Calculated properties

- Gd₂Mg₃Au₅ (#166): DFT-PBE volume 21.0 Å³ per atom
- Li4Cr2TcO7 (Cm): r2SCAN+rVV10 volume 8.7 Å³ per atom
- Cs2CuSb (P42/m): DFT-r2SCAN magnetic moment 0.00 μB per atom
- Pr₂Ga (#194): DFT-r2SCAN (remark: 4f moments left out; the magnetic order is undecided) magnetic moment 0.25 μB per atom
- CoZnGe (#44): DFT-r2SCAN compression modulus 125 GPa
- AcCuOSe (#129): r2SCANh ΔH_f -2.27 eV per atom
- Re₃NCl₆ (#2): r2SCAN+rVV10 volume 23.8 Å³ per atom
- CaOsSi (#129): DFT-r2SCAN rigidity modulus 49 GPa, E 120 GPa